Calculated properties

According to r2SCAN + one-dimensional multiphonon theory with HSE06 coupling, the As_{C}–V_{C} pair in carbon (Fd-3m, #227) (total spin moment of 2 μB in the +1 charge state and 1 μB in the 0 charge state) (remark: other routes probably dominate; such values missed their lab check badly, and real capture can be far faster) has a direct non-radiative multiphonon capture cross-section for holes at 300 K, defect initially in charge state 0 of 7.4e-16 cm².